Calculated properties

A vacancy of C next to interstitial H in 4H-SiC (P63mc) (on the quasi-cubic site of C, net spin 1 μB at charge 0 and 0 μB at charge -1) was studied in HISS, where its generalised configuration coordinate offset ΔQ between the 0 and -1 charge states equals 2.21 amu^½ Å and its maximum atomic displacement between charge states 0 and -1 equals 0.29 Å.
Copper substituting for gallium paired with nitrogen substituting for arsenic in zinc blende gallium monoarsenide (F-43m) (lowest-energy configuration for each charge state) was studied in HSE06, where its relaxation volume ΔV_rel of the -2 charge state, Fermi energy at the valence band edge equals -32.8 Å^3, its relaxation volume for q = -2, E_F at the CBM equals -70.6 Å^3, its sensitivity of the defect formation energy to biaxial tensile strain in the (001) plane, charge state -2, electron chemical potential at the VBM equals 170 meV/%, its strain sensitivity of the defect formation energy under [110] uniaxial tensile stress, signed minimum over orientations (q = -2, Fermi level at VBM) equals 74 meV/% and its max. dE_f/dε over orientations (uniaxial stress ∥ [110], tensile ε > 0, q = -2, E_F = E_VBM) equals 92 meV/%.
The etch step F2(g) → F (on a further Ge) + F (on the site's neighbour Si and a further Ge), with the surface's Si-Ge parted (the first reaction of F2 near the Si-Si back bond of (*Si)2SiF2; once the site has reacted with 1 F2) on Si₀.₅Ge₀.₅(100)-2×1 with one F saturating the dangling bond of each dimer atom (near the site: one Si that starts bonded to Si at 2.33, Ge at 2.39, Ge at 2.39 and Ge at 2.40 Å, 1.22 nm² cell) was studied in HSE06-D3(BJ)//r2SCAN+rVV10 (remark: its k-points omit Γ, so the gap may be too wide; one random arrangement of the alloy), where its calculated electronic gap of the starting thin slab model, counting surface states equals 1.91 eV, its pre-reaction highest occupied energy level of the slab with respect to vacuum equals -7.36 eV, its position of the slab's lowest empty level prior to reaction, with the vacuum level set to zero equals -5.45 eV, its calculated HOMO–LUMO gap of the thin slab at the transition state, including surface states equals 1.59 eV and its calculated band gap of the thin slab with adsorbed products, including surface states equals 1.63 eV.
the dissociation of adsorbed CH₃OH into adsorbed CH₂OH and H on CH₃-precovered Ru(0001) (5.9 CH₃ per nm²) (in-plane cell area 1.02 nm²) was studied in rev-vdW-DF2, where its stretched C-H bond length in the TS geometry (bond breaking) equals 1.44 Å, its ν_imag of the transition state (magnitude, slab frozen) equals 820 1/cm, its Bader charge on the adsorbate in the transition state (net) equals -0.12 e and its zero-point energy contribution to the forward activation barrier equals -0.14 eV.
A nitrogen interstitial defect paired with a tantalum vacancy defect in ditantalum silicide (I4/mcm) was studied in RPBE + defect scattering theory (remark: not checked against measurements; spin-orbit coupling would change it), where its direction-averaged residual resistivity per atomic percent in the dilute limit equals 70.7 μΩ cm per at.%.
The reaction H(surface) + HCl(g) → Cl(surface) + H2(g) on Ge(110) with top-site H termination (one H per top Ge atom) and 6.6 Cl per nm² substituted for H (surface area of 1.36 nm² per cell) was studied in RPBE//r2SCAN+rVV10 (remark: r2SCAN+rVV10 missed its lab check on metals), where its avg. reaction energy, zero to current coverage equals -0.29 eV and its average ΔE of reaction over the coverage range from 4.4 per nm² to the present coverage equals -0.05 eV.
Within ωB97X-D3(BJ), the ZrF₄ + SiH₂I₂ → ZrF₃I + SiH₂FI ligand-exchange transition state in the gas phase (singlet-state reaction) is found to have an interatomic distance R(Si-F) of the incipient bond of 1.79 Å and a Si–F Mayer bond order (forming bond) of 0.60.
Within rev-vdW-DF2, SiH₂Cl₂ adsorbed on the PF₃-precovered Si-terminated CoSi₂(111) surface (1.8 PF₃/nm²) (in-plane cell area 1.12 nm²) (remark: this method missed its lab check on clean surfaces) is found to have an energy of adsorption (negative = exothermic) of -0.43 eV and a coverage-induced change in adsorption energy from the clean surface (positive if weaker) of -0.07 eV.
heavily beryllium-doped GaAlAs₂ (P-4m2) with 12.5% gallium-site substitution (1.4×10²¹ cm⁻³) (long-range-ordered alloy, regularly spaced neutral dopants, constrained to the pristine r2SCAN cell, no SO coupling) was studied in r2SCAN (remark: not checked against measurements), where its p/N_A equals 1.
Within RPBE, diffusion of silver atoms along the Σ9 coincidence-site-lattice symmetric tilt boundary (221)[1-10] in fcc rhodium (remark: the same calculation in r2SCAN missed its lab check) is found to have an Ag_Rh–V_Rh pair migration barrier along [1-10] of 1.50 eV, an Ag_Rh–V_Rh pair migration barrier along [11-4] of 1.78 eV, an Ag interstitial(cy) migration barrier along [1-10] of 1.15 eV and an Ag interstitial(cy) migration barrier along [11-4] of 1.47 eV.
Within RPBE//r2SCAN+rVV10, the ligand transfer F* + SiCl4 → Cl* + SiFCl3, which hands Cl to a top In atom (originally bonded to 6 F; already with 1 Cl in place of as many F) on InF₃(01-12) (surface area of 1.17 nm² per cell) (remark: not checked against measurements; other bonds change too; the product has a lower form) is found to have a ΔE_rxn (separated reactants → separated products) of 0.10 eV and an E_des(product) of -0.17 eV.
Within r2SCAN on HSE06 geometries, aluminum substituting for hafnium paired with yttrium substituting for hafnium in monoclinic hafnium(IV) oxide (P2₁/c) (q = -1, S = 1/2, approximately C1 symmetry) (remark: this charge is never the stable one) is found to have a summed spin population Σρ(Al) of -0.01 electrons, a summed spin population Σρ(Hf) of -0.02 electrons, a summed spin population Σρ(O) of 1.02 electrons and a summed spin population Σρ(Y) of 0.01 electrons.
Within r2SCAN on HSE06 geometries, germanium substituting for aluminum paired with sulfur substituting for nitrogen in wurtzite aluminium nitride (P6₃mc) (charge -1, spin 1/2, about Cs symmetry, nucleus: N with 4 Al at 1.86 to 1.91 Å, 3.16 Å from the atom with the most spin) (remark: in a test radical the isotropic part was over 25% off the all-electron value) is found to have an isotropic hyperfine parameter A_iso of ¹⁴N of 21.2 MHz and a ¹⁴N dipolar HFCC A_dip (A∥ = A_iso + 2A_dip) of 1.64 MHz.
Within HSE06, H interstitial near the amorphous La₂O₃/amorphous SiO₂ interface (3.1 Å deep in the a-La₂O₃ layer measured from interface 1, with bonds to 1 La and 1 O when charged +1, and to 3 La when charged -1) (remark: one site in one model; the H stays a proton, with its electrons on the stack's own atoms; this method missed its lab check) is found to have an isotropic part of the 139La hyperfine tensor at the atom with the largest spin, charge state 0 of 345.0 MHz.
Within TASK, near-interface C interstitial in nitrided SiO₂/4H-SiC on the polar faces (5.4 Å into the 4H-SiC from interface 2, the C face, (000-1), of 4H-SiC against nitrided SiO2, bonded to 1 C + 2 Si at charge +2, bonded to 4 Si at charge -2) (remark: one site in one model; the defect moves or rebonds away from this site; its depth differs with its charge; the same calculation in HSE06 missed its lab check) is found to have a -1/-2 trap level above the valence band edge of 4H-SiC of 2.65 eV.
the reaction HCHO* → CH₂* + O* on Mo(110) with 1.1 toluene per nm² preadsorbed (in-plane cell area 1.75 nm²) was studied in harmonic transition-state theory on RPBE//rev-vdW-DF2, where its log10(k_1/s⁻¹), forward step, T = 200 °C equals 9.2, its log10(k_1/s⁻¹), forward step, T = 300 °C equals 9.9, its log10(k_1/s⁻¹), forward step, T = 400 °C equals 10.4 and its log10 of the reverse rate coefficient in s⁻¹ per surface site at 300 °C, for unit coverages of the reacting species equals -3.9.